First-principles data

Calculations on Al₄AsN₃ (space group P4̄3m, No. 215) with AM05 yield a theoretical E_gap of 0.00 eV.

Calculations on K₂CrO₄ (potassium chromium oxide) (space group Cmcm, No. 63) with DFT (PBE) (remark: doubtful) yield an electron band mass of 5.35 m_e.

Calculations on the Ta-W compound TaW (space group Cmmm, No. 65) with DFT (PBEsol) yield a unit cell dimension a of 3.206 angstrom, a unit-cell edge length b of 4.565 angstrom, a c lattice constant of 4.516 angstrom, a crystal density of 18.33 g/cm³, an avg. NN distance r_NN of 2.769 angstrom and a smallest first-neighbour distance of tungsten of 2.769 angstrom.

With revTPSS, we obtain for AlGa₄As₅ (aluminum gallium arsenide) (space group I4̄, No. 82) an electron band mass of 0.06 m_e.